Simulation summary

Within DD-PBE0 on HSE06 geometries, a carbon–phosphorus defect pair (C_i–P_Si) in 4H-silicon carbide (4H polytype, charge +1, spin 1, on the hexagonal site of Si, about Cs symmetry, nucleus: C with 4 Si at 1.84 to 1.90 Å, 3.67 Å from the atom with the most spin, mean of 2 alike) is found to have an A_iso(¹³C) of 13.6 MHz, a ¹³C anisotropic hyperfine parameter b (A∥ = a + 2b) of 1.70 MHz and a ∫(ρ↑ − ρ↓) dV over the atom's Voronoi cell of 0.033 electrons.